According to r2SCAN meta-GGA, ZnS (F-43m) (in tension along [111], other stresses relaxed) has a bond distance r_Zn–S (bond with the largest elongation, ε_tensile = 0%) of 2.335 Å, a bond distance r_Zn–S (bond with the largest elongation, ε_tensile = 1%) of 2.346 Å, a bond distance r_Zn–S (bond with the largest elongation, ε_tensile = 2.5%) of 2.362 Å, a bond distance r_Zn–S (bond with the largest elongation, ε_tensile = 5%) of 2.394 Å, a bond distance r_Zn–S (bond with the largest elongation, ε_tensile = 7.5%) of 2.435 Å and a bond distance r_Zn–S (bond with the largest elongation, ε_tensile = 10%) of 2.489 Å.